At the HSE06 level, SnGeSeTe (space group Cc, #9) shows a calculated VBM–CBM gap of 0.30 eV.
At the HSE06 level, In3GaSc2P6 (space group C222, #21) shows a calculated VBM–CBM gap of 2.20 eV.